Calculated properties

Q: What does LAK give for MnP-type NiSi (+4.5% isotropic strain within the (001) plane)?
A: The density of electronic states g(E) within roughly 0.2 eV on either side of the Fermi level is 0.254 states/eV per atom, the strain energy per atom is 37.43 meV per atom and the mean in-plane normal stress in the tension-positive convention is 10.12 GPa.

Q: What does r2SCAN give for In2Zn in I4/mcm?
A: The density of electronic states g(E) within roughly 0.2 eV on either side of the Fermi level is 0.354 states/eV per atom, the polarization-averaged intraband plasma energy is 8.746 eV, the in-plane Drude plasma frequency is 8.567 eV, the free-carrier plasma energy in the c direction is 9.093 eV, the product of resistivity and electron mean free path, averaged over directions is 9.231 10⁻¹⁶ Ω m² and the basal-plane ρλ is 9.737 10⁻¹⁶ Ω m².

Q: What does r2SCAN give for ordered Ta0.2Nb0.8N in Amm2?
A: The density of electronic states g(E) within roughly 0.2 eV on either side of the Fermi level is 0.071 states/eV per atom.

Task: estimate the PBEsol result for Lu3As2S in P-3m1.
Answer: density of electronic states g(E) within roughly 0.2 eV on either side of the Fermi level 0.233 states/eV per atom, Hill shear modulus 63.35 GPa, Hill-averaged Young's modulus 154.6 GPa, C11 171.3 GPa, C12 42.85 GPa and C13 62.06 GPa

Q: What does HSE06 give for FeGePtRh in F-43m?
A: The density of electronic states g(E) within roughly 0.2 eV on either side of the Fermi level is 0.726 states/eV per atom, the electron spin polarization in an energy window around EF is -43.04 % and the largest local magnetic moment (spin contribution) is 3.566 μ_B.

Q: What does HSE06 give for InAl3N2Sb2 in Cm?
A: The density of electronic states g(E) within roughly 0.2 eV on either side of the Fermi level is 0.111 states/eV per atom.

Q: What does LDA give for Ba2HfO6Sc in Fm-3m?
A: The density of electronic states g(E) within roughly 0.2 eV on either side of the Fermi level is 0.751 states/eV per atom, the Hill shear modulus is 84.04 GPa, the Hill-averaged Young's modulus is 213.6 GPa, the C11 is 304.3 GPa, the C12 is 80.99 GPa and the C44 is 69.39 GPa.

Q: What does PBEsol give for Ge2Si2Ti3V in Pm (fixed ZrTi3Si2Ge2 cell)?
A: The density of electronic states g(E) within roughly 0.2 eV on either side of the Fermi level is 0.668 states/eV per atom.

Task: estimate the PBEsol result for Pb2Si in Imma.
Answer: density of electronic states g(E) within roughly 0.2 eV on either side of the Fermi level 0.501 states/eV per atom

Q: What does revTPSS give for AlMg5Pd in P4/mmm (fixed Mg5PdIn cell)?
A: The density of electronic states g(E) within roughly 0.2 eV on either side of the Fermi level is 0.342 states/eV per atom.

Q: What does r2SCAN give for YRh3P in I4mm?
A: The density of electronic states g(E) within roughly 0.2 eV on either side of the Fermi level is 0.480 states/eV per atom, the Hill shear modulus is 58.07 GPa, the Hill-averaged Young's modulus is 157.4 GPa, the C11 is 239.0 GPa, the C12 is 140.2 GPa and the C13 is 155.4 GPa.

Q: What does MS2 give for C2Nb4SSn in P-6m2?
A: The density of electronic states g(E) within roughly 0.2 eV on either side of the Fermi level is 0.437 states/eV per atom.

Task: estimate the TPSS result for rocksalt CTi (uniaxial strain ∥ [110]: +1.5%).
Answer: density of electronic states g(E) within roughly 0.2 eV on either side of the Fermi level 0.149 states/eV per atom, strain energy per atom 2.486 meV per atom and σ (uniaxial, tension positive) 6.302 GPa

Task: estimate the PBEsol result for Li5Se in P-62m.
Answer: density of electronic states g(E) within roughly 0.2 eV on either side of the Fermi level 0.373 states/eV per atom, C11 16.23 GPa, C12 26.32 GPa, C13 15.17 GPa, C33 48.12 GPa and C44 25.53 GPa

Task: estimate the HSE06 result for AlNi in Pmmn.
Answer: density of electronic states g(E) within roughly 0.2 eV on either side of the Fermi level 0.374 states/eV per atom and Fermi-surface average of vF 6.915 10⁵ m/s

Task: estimate the PBEsol result for CuInN2Ti4 in P-6m2.
Answer: density of electronic states g(E) within roughly 0.2 eV on either side of the Fermi level 0.644 states/eV per atom, Hill shear modulus 65.99 GPa, Hill-averaged Young's modulus 173.9 GPa, C11 290.2 GPa, C12 90.25 GPa and C13 100.6 GPa

Task: estimate the AM05 result for TiZrTa2N4 in Pmm2.
Answer: density of electronic states g(E) within roughly 0.2 eV on either side of the Fermi level 0.359 states/eV per atom

Task: estimate the PBEsol result for RuSi2W in P-6m2.
Answer: density of electronic states g(E) within roughly 0.2 eV on either side of the Fermi level 0.475 states/eV per atom, Fermi-surface average of vF 3.929 10⁵ m/s, Hill shear modulus 74.79 GPa, Hill-averaged Young's modulus 202.1 GPa, C11 249.9 GPa and C12 192.2 GPa

Task: estimate the r²SCAN+rVV10 result for B2Co3Sc in P6/mmm (uniaxial strain ∥ [11-20]: +1%).
Answer: density of electronic states g(E) within roughly 0.2 eV on either side of the Fermi level 0.502 states/eV per atom, strain energy per atom 0.952 meV per atom and σ (uniaxial, tension positive) 3.014 GPa

Q: What does TPSS give for HfZrRe4 in F-43m?
A: The density of electronic states g(E) within roughly 0.2 eV on either side of the Fermi level is 1.087 states/eV per atom.

Task: estimate the LAK result for NbMoVCrC2 in P4mm.
Answer: density of electronic states g(E) within roughly 0.2 eV on either side of the Fermi level 0.532 states/eV per atom

Q: What does AM05 give for Au2B in P63/mmc?
A: The density of electronic states g(E) within roughly 0.2 eV on either side of the Fermi level is 0.286 states/eV per atom.

Q: What does OFR2 give for AlRh2Zn in Fm-3m?
A: The density of electronic states g(E) within roughly 0.2 eV on either side of the Fermi level is 0.272 states/eV per atom and the Fermi-surface average of vF is 8.002 10⁵ m/s.

Task: estimate the r2SCAN result for AgAuSn in F-43m.
Answer: density of electronic states g(E) within roughly 0.2 eV on either side of the Fermi level 0.361 states/eV per atom, Fermi-surface average of vF 11.44 10⁵ m/s, Hill shear modulus 6.77 GPa, Hill-averaged Young's modulus 19.77 GPa, C11 90.57 GPa and C12 81.98 GPa